With ωB97X-D3(BJ), we obtain for gaseous Mo(CO)5(thf)⁻ (doublet, in loosely held pieces, anion of: pentacarbonyl(tetrahydrofuran)molybdenum) a shortest Mo-C distance of 1.939 Å.